Simulation summary

Bi2Sb2SSeTe4 (space group Cm, monoclinic), -1% uniaxial deformation along [001] by r²SCAN+D3(BJ) -> atomic volume 31.1 Å³/atom
BaSr5Ni2O8 (space group C2) by PET-OMat-S (machine-learned potential) -> S-wave velocity of the polycrystalline material 2.757 km/s, Debye temperature derived from elastic moduli 359.4 K
Ca3SrNb2O9 (space group P-3m1, trigonal) by HSE06 -> formation energy per atom -2.87 eV/atom
MgPtPd2 (space group P4/mmm), -2% biaxial strain in the (001) plane by r2SCAN -> atomic volume 15.0 Å³/atom